Computed values

Task: estimate the HSE06 ΔSCF on r2SCAN+rVV10 geometries result for a surface Al atom (bonded to 4 O, and to N of the adsorbate; 1.7 Å below the adsorbate-free surface's top heavy atom) beside intact adsorbed trimethyl(pyrrolidino)silane on a-Al$_2$O$_3$ functionalized with OH at 7.2 groups/nm² (adsorption density 0.90 nm⁻²) (remark: its lab check passed, but had no case like this; one small patch, and a learned potential made the glass; the surface is metastable, as it has a lower form; its calibration, in a metal, may not carry over; a bond of the surface opens).
Answer: Al 2p3/2 core ionization energy (relative to the vacuum level of the surface with no adsorbate, calibrated using one experimental peak) 79.96 eV

Task: estimate the RPBE ΔSCF on r2SCAN+rVV10 geometries result for a surface Al atom (bonded to 6 Ru and 4 Al, and to O of the adsorbate; 0.2 Å below the adsorbate-free surface's top heavy atom) beside intact adsorbed WOCl4 on pristine RuAl (110) facet (adsorption density 1.00 nm⁻²) (remark: its lab check passed, but had no case like this; its calibration, in a metal, may not carry over; at best metastable, as a reacted form is lower).
Answer: binding energy of the Al 2p3/2 photoemission line (zero at the Fermi level, calibrated using one measured line) 72.13 eV

Q: What does PBEsol ΔSCF on r2SCAN+rVV10 geometries give for a surface Al atom (bonded to 3 N, and to O of the adsorbate; 0.1 Å above the adsorbate-free surface's top heavy atom) beside intact adsorbed acetylacetone (enol) on pristine AlN (10$\bar{1}$0) facet (adsorption density 1.08 nm⁻²) (remark: its lab check passed, but had no case like this; its calibration, in a metal, may not carry over; at best metastable, as a reacted form is lower)?
A: The Al 2p3/2 core ionization energy (relative to the vacuum level of the surface with no adsorbate, calibrated using one experimental peak) is 78.33 eV.

Task: estimate the PBEsol ΔSCF on r2SCAN+rVV10 geometries result for a surface Al atom (bonded to 6 Ni and 2 Al, and to 2 F of the adsorbate; 0.5 Å above the adsorbate-free surface's top heavy atom) beside reacted WF6 (split into F5W (on Al and Ni) and F (on Al)) on pristine NiAl (110) facet (adsorption density 1.08 nm⁻²) (remark: its lab check passed, but had no case like this; its calibration, in a metal, may not carry over; other products may be lower).
Answer: binding energy of the Al 2p3/2 photoemission line (zero at the Fermi level, calibrated using one measured line) 73.60 eV